| Compound | Symmetry | Case | Functional | Remark | Result |
|---|---|---|---|---|---|
| chlorinated rutile TiO2(110), with 2.6 terminal Cl and 2.6 bridging Cl per nm² | - | recoil ejection of O from the surface, kick along the outward normal to the O atom, which has 2 O-Ti bonds to the surface and lies 1.26 Å below the highest atom, 1.15 nm² cell at 0 K, one trajectory after a recoil of 8.582 eV | r2SCAN molecular dynamics | - | gain in potential energy (at 5.53 fs) 2.20 eV; gain in potential energy (at 12.59 fs) 5.09 eV; gain in potential energy (at 22.21 fs) 6.57 eV; gain in potential energy (at 33.07 fs) 7.38 eV; gain in potential energy (at 50.27 fs) 7.65 eV |
| CuCl(110) | - | ligand transfer Cl* + Hhfac → hfac* + HCl, which hands hfac to a top Cu atom (originally bonded to 3 Cl), 1.60 nm² cell | RPBE//r2SCAN+rVV10 | not checked against measurements; the product has a lower form; the whole slab distorted, so it may not be the real surface | reaction energy (from the separated reactants to the separated products) 1.60 eV |
| interstitial O near the interface of SiO2 on GaN(1-100) | - | 5.4 Å into the GaN from interface 1, bonded to 4 Ga at charge +2, bonded to 1 Ga + 1 N at charge 0 | HSE06 | one site in one model; the defect moves or rebonds away from this site | net spin moment (charge state +2) 2 μB; length of the O atom's shortest bond, to Ga (charge state +2) 1.956 Å; intrinsic atomic orbital (IAO) charge of the O atom (charge state +2) -0.70 e; largest Hirshfeld spin of one atom, on N (charge state +2) 0.76 μB |
| orthorhombic NiSi | Pnma | randomly distributed Co_Ni substitutional defects, concentration 24% on the nickel sublattice, 12.0 per 100 sites overall | r2SCAN on PBEsol geometries | - | density of states at the Fermi level 0.26 states/(eV atom) |
| Bi on Ta's site in amorphous Ta50Si20N30 | - | mean over sites | RPBE on r2SCAN geometries | not checked against measurements; a learned potential made the glass; some hops end in hardly any well; only 2 sites gave a value; sites were chosen for an easy hop of the host's atom | barrier to hop into a neighbouring Ta vacancy 0.32 eV |
| GaSb | - | V_Sb–Hᵢ center, charge 0, Cs symmetry, local vibrational mode: the highest of 3, mainly a stretch of Ga-H | r²SCAN | - | share of the mode's kinetic energy (on the defect's H) 0.99; angle of the motion from a ⟨111⟩ direction (for the defect's H) 4 degrees |
| Si | - | Sn_Si–Cuᵢ center, charge 0, spin 1/2, about C2v symmetry, nucleus: Si with 3 Si at 2.34 to 2.37 Å, 1 Cu at 2.44 Å and 1 Sn at 2.59 Å, 2.44 Å from the atom with the most spin, mean of 2 alike | r2SCAN on HSE06 geometries | probably depends on the cell's size | net spin on the atom (in its Voronoi cell) 0.015 electrons |
| w-Zn₀.₆₇Mg₀.₃₃O with 8.33% Sc and 4.17% compensating vacancies on the cation sublattice | - | unstressed single-domain crystal, disorder represented by a single Zn₂₆Mg₁₆Sc₄O₄₈ quasirandom cell | r2SCAN+rVV10 | - | clamped-ion elastic constant C33 264 GPa |
| rutile GeO2 | P42/mnm | interstitial N | r2SCAN with HSE06 band edges | a lower state may be missing; a further charge may be stable | highest stable charge 3 e |
| gas-phase reaction Mo(CO)5 + Si(OH)(CH3)(OSiH3)2 → MoH(OSi(CH3)(OSiH3)2)(CO)5 | - | second reactant: a molecular model of a silanol beside a methyl; surface modeled: a low-k organosilicate | PBE0-D3(BJ)//ωB97X-D3(BJ) | not checked against measurements; the path may end in a higher isomer of the product | reaction enthalpy at 298 K -6.1 kJ/mol |
| wurtzite GaN co-doped with Mg (25% of cation sites) and Sn (25% of cation sites) | - | stress-free, single Ga₂₄Mg₁₂Sn₁₂N₄₈ special quasirandom structure, collective polarization reversal through the hexagonal-BN-like intermediate | HSE06 on r2SCAN+rVV10 geometries | - | calculated band gap (at the transition state) 1.4 eV |
| rearranged form of hydroxylated hexagonal La2O3(0001), with OH, after adsorbing 3.3 HF per nm² | - | removal of one surface atom as H2O(g), 1.20 nm² cell | rev-vdW-DF2//r2SCAN+rVV10 | not checked against measurements; a rebuilt layer, which a real surface needn't reach; an upper bound | removal energy (at the easiest site found, with any ligands taken from the surface) 1.38 eV |
| Ru(cyclo[C(CHCH3)CHCHCHCH]) adsorbed on Ru/Si-terminated CsCl-type RuSi(110) precovered with 12.3 Si per nm² | - | 0.97 nm² cell | RPBE//rev-vdW-DF2 | the same calculation in rev-vdW-DF2 missed its lab check on clean surfaces; the surface itself rearranges | formation energy (against Ru(s), CH4(g) and H2(g)) 8.44 eV; change in adsorption energy from the clean surface (positive if weaker) -0.59 eV |
| gaseous V(NHMe)4 | - | name: tetrakis(methylamido)vanadium | binary-encounter-Bethe (BEB) theory on G0W0 levels//ωB97X-D3(BJ) | not checked against measurements | total electron-impact ionization cross section at 8 eV 0.0259 Å²; total electron-impact ionization cross section at 10 eV 0.989 Å²; total electron-impact ionization cross section at 12 eV 2.42 Å²; total electron-impact ionization cross section at 15 eV 5.39 Å²; total electron-impact ionization cross section at 20 eV 11.6 Å²; total electron-impact ionization cross section at 30 eV 20.3 Å² |
| β-Si₃N₄(0001) surface with 6.0 NH₂ and 6.0 NH groups per nm² | - | surface N atom (bonded to 2 H and Si, and to Hf of the adsorbate; donating an H bond to N; level with the adsorbate-free surface's top heavy atom; one of 2 alike) beside the adsorbed product of the step Hf-N-H* + TiCl4 → Hf-N-TiCl3* + HCl (earlier: HfCl4 binds at N-H and loses Cl as HCl, then NH3 replaces the grafted group's Cl with NH2, releasing HCl (three times)), coverage 0.67 × 10¹⁴ cm⁻² | r2SCAN ΔSCF on r2SCAN+rVV10 geometries | its lab check passed, but had no case like this; the product may have lower forms | core-level N 1s binding energy (from the vacuum level of the adsorbate-free surface, calibrated to one measured line) 402.21 eV; core-level N 1s binding-energy shift (relative to the substrate's own line) 1.79 eV; initial-state part of the N 1s shift (relative to the substrate's own line) 1.15 eV; final-state (screening) part of the N 1s shift (relative to the substrate's own line) 0.64 eV |
| intermediate 1 in the scission of the Si-Ge bond of SiGe (cluster model Si(GeH₃)(SiH₃)(OH)-GeH₃) by HF in an aqueous medium | - | 3 further explicit waters, etchant at 1 mol/L, associative path; at this point: adduct | B3LYP-D4/C-PCM | - | Si-Ge distance (bond to the leaving group) 2.409 Å; Si-F distance (new bond) 1.834 Å; angle between the new bond and the bond to the leaving group 91 degrees |